DFT results

one Y atom on substrate-free monolayer 1H-MoS2 with a Mo-centred vacancy including three of its first-shell S atoms (cut from the top face) by rev-vdW-DF2 on r2SCAN+rVV10 geometries (remark: the same calculation in r2SCAN+rVV10 missed its lab check) => binding energy at the global-minimum site with respect to the free atom, positive if bound 6.54 eV, energy at the top of the pass-through barrier, relative to the atom far from the sheet -5.81 eV, energy of the lowest-energy site referenced to the adatom on the pristine sheet -4.01 eV, energy relative to an adatom on the pristine sheet at the transition state for passing through -3.27 eV
amorphous In-Ga mixed oxide with a molar In-to-Ga ratio of 1:2, O atom (bonded to 2 In and 1 Ga; 3.23 Å from the defect) at an O vacancy (charge 0; the missing O was bonded to 4 In; nearest metals In at 1.9 Å, In at 2.1 Å, In at 2.2 Å, Ga at 3.3 Å and In at 3.6 Å) by LAK on r2SCAN geometries (remark: such values missed their lab check; a learned potential made the glass) => oxygen-17 quadrupolar coupling C_Q 4.59 MHz
amorphous In-Zn mixed oxide with a molar In-to-Zn ratio of 1:2, O atom (bonded to 2 In and 1 Zn; 2.57 Å from the defect) at an O vacancy (charge 0; the missing O was bonded to 3 In and 1 Zn; nearest metals In at 1.2 Å, Zn at 2.1 Å, In at 2.3 Å, In at 3.1 Å and In at 3.2 Å) by LAK on r2SCAN geometries (remark: such values missed their lab check; a learned potential made the glass; the structure isn't a minimum in HSE06; the sign means little, as η is near 1) => oxygen-17 quadrupolar coupling C_Q 3.70 MHz
a-InGaZnO (In:Ga:Zn = 2:1:1), In atom (with a share of the trapped electrons; neighbours O at 2.04, 2.08, 2.20 and 2.22 Å; nearest metal Zn at 2.64 Å; 2.11 Å from the defect) at an O vacancy (charge 0; the missing O was bonded to 3 In and 1 Zn; nearest metals Zn at 1.7 Å, In at 2.1 Å, In at 2.1 Å, In at 2.6 Å and In at 3.5 Å) by r²SCAN (remark: such values missed their lab check, which had only other elements; a learned potential made the glass) => QCC C_Q for In-115 211 MHz, η (EFG) 0.16